Computed values

formula  symmetry  case  functional  remark  formation enthalpy [eV]
RuNb<sub>2</sub>Si<sub>2</sub>  C2/m, No. 12  neutral Si antisite on the Nb site, supercell size: 30 atoms, reference: pure elements  PET-OMat-S+D3(BJ) (machine-learned potential)  -  1.8
SnGa<sub>6</sub>Ag  P4/mmm, No. 123  neutral Ga antisite on the Ag site, supercell size: 32 atoms, reference: pure elements  PET-MAD-S 1.6 (machine-learned potential)  doubtful: it relaxed to a cell whose proportions differ from the given one's by over 8%  0.2